DFT results

## RuW2AlN4 (P3m1)
PBEsol results
remark: without LO-TO splitting
highest Γ-point phonon frequency: 798 cm^-1

## GaIn2AlN4 (I-4)
PBEsol results
cell volume per atom: 13.0 Å3/atom

## Au-Ag-Sn compound Au2AgSn2 (P-3m1)
SOGGA results
cell volume per atom: 21.4 Å3/atom

## magnesium lanthanum iridium germanide (MgLaIrGe2) (I-4m2)
r2SCAN results
lattice parameter along the a axis: 4.202 Å
length of lattice vector c: 11.14 Å
density: 8.454 g/cm^3
average nearest-neighbor distance ⟨d_NN⟩: 2.710 Å

## GaAl6As5P2 (R3m)
r2SCAN results
electron effective mass: 0.33 mₑ

## aluminum zirconium nitride (Al2ZrN2) (C2/m)
rVV10 results
density of states within about 0.4 eV of the Fermi energy: 0.264 states/eV per atom

## YCd2SbO6 (R3)
LDA results
calculated smallest direct gap: 1.930 eV

## Ga4O8Si (C2/m)
HSE06 results
calculated smallest direct gap: 4.615 eV

## Cr-Ni-Zn compound CrNi3Zn2 (P4/mmm), at the lattice parameters of MoNi3Zn2
PBEsol results
density of states within about 0.2 eV of the Fermi energy: 0.738 states/eV per atom

## InZr6Al (P4/mmm)
HSE06 results
calculated band gap: 0.00 eV

## CGeSi6Sn4 (C2), under biaxial strain of +2.4% in the (001) plane, other dimensions fixed
PBEsol results
remark: without LO-TO splitting
highest Γ-point phonon frequency: 539 cm^-1

## Mn-Fe-Co compound MnFe2Co3 (P2/m)
MEAM (force field) results
remark: without LO-TO splitting
highest Γ-point phonon frequency: 343 cm^-1

## strontium gallium scandium sulfide (SrGaScS4) (P4/nbm)
MACE-MPA-0 (machine-learned potential) results
remark: without LO-TO splitting
highest Γ-point phonon frequency: 406 cm^-1

## Nb-V-Cr compound Nb3V2Cr (Cmmm)
PET-OMat-S (machine-learned potential) results
formation energy per atom: 0.06 eV/atom

## O7Si2SrTi (Cmcm), under uniaxial strain of +0.75% in the [001] direction
GW (G₀W₀@HSE06) results
calculated band gap: 7.37 eV

## fcc Pd, under uniaxial strain of -0.8% in the [111] direction
PBEsol results
ρ_0λ within the basal plane: 4.153 10⁻¹⁶ Ω m²
(ρλ)_c: 3.721 10⁻¹⁶ Ω m²
strain energy: 0.547 meV/atom
longitudinal stress in uniaxial tension (+) or compression (−): -1.633 GPa